{"formula": "1L-NbOCl2 in the NbOI2-type phase", "case": "at +2% strain along the halogen-bridged axis with the other axis held, relaxed from a polar start", "xc": "r2SCAN+rVV10", "remark": "not checked against measurements", "2D stress along the metal-oxygen chain axis (positive if tensile) [N/m]": 0.11, "2D stress along the halogen-bridged axis (positive if tensile) [N/m]": 1.42}